Simulation summary

V2Mg2O7 (C2/c) by r2SCAN meta-GGA → mean phonon frequency (Mg) 322 cm-1, mean phonon frequency (V) 419 cm-1, mean phonon frequency (O) 445 cm-1
BeCs2Se2 (Cmmm) by r2SCAN+rVV10 (remark: without LO-TO splitting) → highest zone-center phonon frequency 937 cm-1
AlTi3 (P63/mmc) by r2SCAN meta-GGA → plasma energy 2.2 eV, root mean square Fermi speed 0.26 ×10⁶ m/s, coupling weighted logarithmic mean phonon energy 23 meV, coupling weighted root mean square phonon energy 26 meV, lambda times mean square phonon energy 140 meV², phonon energy below which half of lambda lies 24 meV
CaSiTeO6 (P312) by r2SCAN meta-GGA (remark: signs depend on the cell's orientation) → piezoelectric strain coefficient (d14) -3.4 pC/N, piezoelectric strain coefficient (d22) -1.3 pC/N